1. (211) face of bcc molybdenum carrying 4.1 Cl atoms/nm² annealed from a random as-deposited configuration, mean of 2 realizations, slab cross-section 146 Å²: r2SCAN (remark: the samples are probably one ordered structure) d_Mo-Cl (mean, added atom–substrate bonds) 2.46 angstrom